Simulation summary

Q: What does PBEsol give for wurtzite MgO with 2 Be for Mg in 16 formula units (most favorable arrangement found, no external stress) (remark: not checked against measurements; the wurtzite cell's phonons weren't tested)?
A: The energy relative to the rock-salt phase is 61.0 meV per formula unit.